## Na7Sr8Mg9 in P-3m1
r²SCAN, quasi-harmonic to first order results
r2SCAN-calculated average linear thermal expansivity at T = 300 K: 26.2 ×10⁻⁶ K⁻¹
mode-averaged Grüneisen parameter at 300 K calculated with the r²SCAN functional: 1.05
isochoric temperature derivative of pressure at 300 K from r2SCAN: 1.15 MPa/K

## CsSn3As3 in Pnma
HSE06 results
calculated smallest direct band-gap energy E_g,dir: 1.38 eV
crystallographic density D_x: 5.10 g/cm^3
formation energy with respect to competing phases: -70 meV atom⁻¹